DFT results

* GeHfN8Sn4 [Pm, No. 6]: GGA-PBEsol energy relative to the composition-weighted average of GeSn2N4 and HfSn2N4 in their P21/m forms 27.30 meV per atom